The initial uptake of (1-ethyl-1,4-cyclohexadiene)(ethylbenzene)ruthenium with no inhibitor on bare Ru(0001) versus β-Si3N4(0001) with 6.0 OH and 6.0 NH per nm² (precursor at 10 Pa) was studied in transition-state theory on r2SCAN+rVV10 (no better than guessing on published processes) (remark: this method missed its lab check on sticking probabilities; first steps on ideal surfaces, not a film's selectivity; the limits are for a further step that takes 1 s or no time; the slab has a lower form; this approach missed its lab check on selectivity; uptake on Ru(0001) may be too high; uptake on hydroxylated Si3N4 may be too low), where its lower bound on log₁₀(r_Ru(0001)/r_Si3N4) for hydroxylated Si3N4 at 150 °C equals 9.2, its lower bound on log₁₀(r_Ru(0001)/r_Si3N4) for hydroxylated Si3N4 at 250 °C equals 8.6, its lower bound on log₁₀(r_Ru(0001)/r_Si3N4) for hydroxylated Si3N4 at 350 °C equals 8.2, its upper limit of log10 of the uptake rate on Ru(0001) over that on hydroxylated Si3N4 at 150 °C equals 17.0, its upper limit of log10 of the uptake rate on Ru(0001) over that on hydroxylated Si3N4 at 250 °C equals 17.6 and its upper limit of log10 of the uptake rate on Ru(0001) over that on hydroxylated Si3N4 at 350 °C equals 18.0.